formula	symmetry	case	theory	mean density of states in a window of roughly ±0.2 eV centred on EF [states/eV per atom]
ZrCuSn	P63mc	+1.5% biaxial strain in the (0001) plane, other dimensions held	LDA	0.387
tetragonal Al3 Ga2 Ta1	P4̄m2, no. 115	-	PBEsol	0.450